formula, method, shortest As-N bond length (center to ligand) [Å], longest As–N distance from central atom to ligand [Å], IAO partial charge of the central As atom [e], atoms-in-molecules (AIM) charge of the central As atom [e]
gaseous As(NHMe)3, PBE0-D3(BJ), 1.842, 1.857, 0.92, 1.48